At the LDA level, GaInAs2 in P3m1 shows a length of lattice vector a of 4.099 Å and a lattice parameter c of 13.56 Å.

According to LDA, a (111)-oriented L12 MnNi$_3$ surface (t$_{film}$ = 4.1 Å) has a net magnetization of 1.4 μB/atom.

According to PBE, Cs$_3$KBr$_4$ in Im$\bar{3}$m has a direction-averaged optical dielectric constant of 2.898, a long-wavelength index of refraction (isotropic average) of 1.702 and a refractive index difference n$_e$ − n$_o$ of 0.000.

At the PBE level, a neutral Ga vacancy (V$_\text{Ga}$) (site 3 of 3) in ScGa$_3$Al$_2$N$_6$ in Cm (36-atom supercell, elemental reference states) (remark: doubtful) shows an E$_f$ of 7.0 eV.